Computed values

According to MACE-MPA-0 (machine-learned potential), Ga on the In site (3-fold site) in Ba3In5 (P6_3/mmc) (1 in 20) has a ΔE_sub of 0.1 eV. At the DFT (PBEsol) level, Cd substituting for Ag (site 2 of 2) in Ag3SnSe4 (I-42m) (1 in 12) shows a ΔE_sub of -1.2 eV.